Simulation summary

GaB5N3P3 in Cm by PBEsol → formation energy per atom -0.28 eV/atom
tetragonal Ag₅Zr in P4/mmm by TPSS → formation energy per atom -0.01 eV/atom
Pb3SeSTe in C2/c by SevenNet-0 (machine-learned potential) → formation energy per atom -0.50 eV/atom
Sr2Au2InGa5 in C2 by GAM → formation energy per atom -0.28 eV/atom
orthorhombic Fe₂ReSi₃ in Cmmm by MS-B86bl (remark: doubtful) → formation energy per atom -0.09 eV/atom
RbZnSeH in R-3m by PBEsol+D3(BJ) → formation energy per atom -0.62 eV/atom
orthorhombic VTi₃C₄ in Cmmm by AM05 (remark: doubtful: it includes the strain energy of another functional's geometry) → formation energy per atom -0.78 eV/atom
MoReTe4 in P-6m2 by rev-vdW-DF2 → formation energy per atom -0.01 eV/atom
Ag2InAsS4 in Aem2 by PBEsol → formation energy per atom -0.20 eV/atom
monoclinic Sc₂SrO₄ in C2/m by LDA (remark: doubtful: it includes the strain energy of another functional's geometry) → formation energy per atom -3.64 eV/atom
monoclinic Mn₂SiGe in P2₁ by r2SCAN (remark: doubtful) → formation energy per atom -0.18 eV/atom
monoclinic NiSc₅ in C2/m by PET-OMat-S (machine-learned potential) → formation energy per atom -0.13 eV/atom
orthorhombic GaMn₄V₃ in Pmmm by PBEsol → formation energy per atom -0.28 eV/atom
tetragonal ZrSc₂SrO₆ in P4/mmm by PBEsol → formation energy per atom -2.96 eV/atom
orthorhombic ScSiGe in Cmcm by RPA@r2SCAN → formation energy per atom -0.37 eV/atom
rhombohedral Mo₂Cr₄V in R3̄m by MACE-MPA-0 (machine-learned potential) → formation energy per atom 0.01 eV/atom